Calculated properties

- the aqueous cleavage of the Si-O bond of SiF3-OGe(OH)3 (a cluster model of SiGe's oxide) by HF, 3 further explicit waters, etchant at 1 mol/L, associative path: ωB97M-V/SMD//B3LYP-D4 (remark: this method missed its lab check; in ωB97M-V/SMD it lies below a neighboring minimum, so is no barrier from that side) ΔG$_{TS4}$ relative to the sum of the isolated reactants (H transfer, T = 25 °C) 8.0 kJ/mol
- F⁻-mediated splitting of B(OH)$_2$-NHSiH$_3$ (SiBN model cluster) at its B–N bond under aqueous conditions, associative attack at 1 molar etchant, with 3 more water molecules included explicitly: PBE0-D3(BJ)/SMD//B3LYP-D4 (remark: this method missed its lab check) Gibbs free energy of the fourth transition state (B-N bond cleavage) relative to the separated reactants at 25 °C 69.1 kJ/mol, ΔG(separated reactants → product complex) at 25 °C 14.0 kJ/mol